Calculations on a regular C-C bond with added S near the interface of SiO2 on the polar faces of 4H-SiC (model 4) (1.1 Å into the 4H-SiC from interface 1, the Si face, (0001), of 4H-SiC against SiO2) with HISS (remark: one site in one model; the defect moves or rebonds away from this site; the same calculation in HSE06 missed its lab check) yield an ε(+2/0) − E_VBM, 4H-SiC of 0.42 eV.